Simulation summary

* Fe$_{21}$Ga$_7$O$_{40}$ in C2: r2SCAN+U E(lowest non-FM order) − E(FM) -108.3 meV per magnetic atom
* Ti2C in Pn-3m: DFT-r2SCAN net spin moment 0.00 μB per atom
* LiAlHO in Pm: r2SCAN+rVV10 net spin moment 0.00 μB per atom
* Cs4MnCl6 in R-3c: r2SCAN+U+rVV10 bulk modulus K 18 GPa
* Nb$_5$Co$_4$Ge in Imma: DFT-r2SCAN maximum on-site magnetic moment 1.69 μ_B, saturation magnetization 0.23 T, absolute value of the spin polarization at E$_F$ 2 %, E(lowest non-FM order) − E(FM) -7 meV per magnetic atom
* RbSnAs in P63mc: DFT-r2SCAN density 4.57 g/cc, E$_{compound}$ − E$_{competing}$ phases -21 meV per atom, cohesive energy 2.76 eV per atom
* Na$_4$AlNH$_4$ in P3m1: r2SCAN+rVV10 calculated band gap E$_g$ 1.03 eV
* ordered AlSb$_{0.5}$As$_{0.5}$ in R3m: r2SCAN+rVV10 mean atomic volume 25.9 A^3/atom
* Nb$_2$Fe in P$\bar{3}$m1: DFT-r2SCAN bulk modulus K 163 GPa
* Fe$_2$Ga$_2$Ge$_3$ in P4/nmm: DFT-r2SCAN E$_{form}$ 0.08 eV per atom
* LiY$_2$TaS$_6$ in Pnma, non-spin-polarized: r2SCAN+rVV10 E$_{form}$ -1.79 eV per atom
* LuVN$_2$ in R$\bar{3}$m: DFT-r2SCAN shear modulus 159 GPa, elastic modulus 382 GPa
* BiGeS4 in P-1: r2SCAN+rVV10 calculated band gap E$_g$ 1.85 eV
* Be$_3$Al$_2$C$_3$ in C2/c, non-spin-polarized: r2SCAN+rVV10 mean atomic volume 8.9 A^3/atom
* VSiO3 in C2/c: r2SCAN+U E$_{form}$ -2.74 eV per atom
* BaSnNbN$_3$ in P2$_1$/c: DFT-r2SCAN mean atomic volume 19.0 A^3/atom
* ScZn$_2$Ga in Cmc2$_1$: DFT-r2SCAN mean atomic volume 16.9 A^3/atom
* Co$_3$Bi in Cmcm: r2SCAN+rVV10 net spin moment 0.00 μB per atom
* MgFeHfVO$_6$ in R3: r2SCAN+U shear modulus 86 GPa, elastic modulus 226 GPa
* K2MnH4 in Pnma: DFT-r2SCAN mean atomic volume 17.6 A^3/atom
* RhHfO2(BO3) in Pna2_1: DFT-r2SCAN density 7.93 g/cc, E$_{compound}$ − E$_{competing}$ phases 38 meV per atom, cohesive energy 6.51 eV per atom
* SrAgGeNbO6 in R3: DFT-r2SCAN net spin moment 0.00 μB per atom
* LiFe(SO4)F in P21/c: r2SCAN+U calculated band gap E$_g$ 3.49 eV
* Cr$_2$AlC MAX phase: DFT-r2SCAN density 5.27 g/cc, E$_{compound}$ − E$_{competing}$ phases -7 meV per atom, cohesive energy 4.68 eV per atom, electronic density of states at the Fermi level N(E$_F$) 0.43 per eV per atom; vs experimental value: density 5.24 g/cm³ (theoretical (X-ray) density)
* Ca$_2$CoFe$_2$N$_3$ in C2/c: DFT-r2SCAN E$_{form}$ -0.63 eV per atom
* Nb2Si in I4/mcm: r2SCAN with the coupling to phonons electronic heat capacity coefficient γ$_{el}$ (r2SCAN functional) 5.74 mJ/(mol K²)
* ZnMn2SiS5 in C222: r2SCAN+rVV10 calculated E$_g$^dir 2.36 eV
* Ta$_3$Ir$_3$Bi$_2$ in Cm: r2SCAN+rVV10 net spin moment 0.00 μB per atom
* Ni$_4$Co$_3$V$_9$B$_{18}$N$_{18}$Cl$_{32}$ in P3m1: DFT-r2SCAN E$_{form}$ -1.39 eV per atom
* HC(NH$_2$)$_2$FeS$_2$ in P$\bar{1}$: r2SCAN+rVV10 bulk modulus K 19 GPa
* Ba$_2$MnAlN$_3$ in P$\bar{1}$: DFT-r2SCAN maximum on-site magnetic moment 3.34 μ_B, saturation magnetization 0.00 T, E(lowest non-FM order) − E(FM) -302 meV per magnetic atom
* ordered Sr$_{0.5}$Ca$_{0.5}$S in I4$_1$/amd: DFT-HSE06 calculated band gap E$_g$ 3.45 eV